[DFT (r2SCAN)] CdIr2O6 (space group No. 162): net magnetic moment = 0.0 μB/atom
[r2SCAN+U] Li2CrO4 (space group No. 122): net magnetic moment = 0.0 μB/atom
[DFT (r2SCAN)] EuPt3Cu2 (space group P6/mmm): net magnetic moment = 1.1 μB/atom
[r2SCAN+rVV10] Cu2ZnTcO6 (space group No. 2): net magnetic moment = 0.1 μB/atom
[r2SCAN+rVV10] NaLiBiSb (space group No. 19): net magnetic moment = 0.0 μB/atom
[DFT (r2SCAN)] ZnGa2GeAs4 (space group No. 82): net magnetic moment = 0.0 μB/atom
[DFT (r2SCAN)] FeNi6Ga (space group P4/mmm): net magnetic moment = 0.8 μB/atom
[DFT (r2SCAN)] MnFe3CoIr3 (space group No. 166): net magnetic moment = 2.3 μB/atom
[DFT (r2SCAN)] YZr4Pb3Se (space group No. 63): net magnetic moment = 0.0 μB/atom
[r2SCAN+U] Cs4Tl3Fe2F11 (space group I4/mmm): net magnetic moment = 0.0 μB/atom
[r2SCAN+rVV10] Na2Be2GeSe (space group No. 51): net magnetic moment = 0.0 μB/atom
[HSEsol] TlAlSe2 (space group No. 119): net magnetic moment = 0.0 μB/atom